Computed values

Formula	Space group	System	Method	Remark	Lowest optical phonon at the zone centre (negative if imaginary) [cm⁻¹]
orthorhombic PdSr2O3	Immm, orthorhombic	+1.2% (001) biaxial strain	GGA-PBE	-	-118.0
trigonal AlGaNP	P3m1, trigonal	-	r²SCAN	-	79.31
PdAu7	Fm-3m	-	GGA-PBE	-	55.44
NbP	I41md	+1% biaxial strain in the (001) plane	GGA-PBEsol	-	179.0
tetragonal ZrSiS	P4/nmm, tetragonal	uniaxial strain ∥ [100]: +1.6%	GGA-PBE	doubtful: differences from other cells or methods may come from unequal k-meshes, smearings or other settings	125.0
trigonal ordered HgSe0.5Te0.5	P3m1, trigonal	in the Cd2SeTe lattice	PET-MAD-S 1.6 (machine-learned potential)	-	15.30
rhombohedral B2NP	R3m, rhombohedral	-	PET-OMat-S (machine-learned potential)	-	296.1
tetragonal Zr2CN	P4/mmm, tetragonal	-	PET-OMAD-S (machine-learned potential)	-	208.8
MoS2	-	sheet, +3% biaxial strain in its plane	non-SCC DFTB+LJ (tight binding)	-	478.0
wurtzite ZnO	-	uniaxial strain ∥ [0001]: -1.2%	r²SCAN	-	93.00
trigonal PtRb2C2	P-3m1, trigonal	-	LDA	-	37.63
Si-III	-	+3% (001) biaxial strain	r²SCAN	-	175.4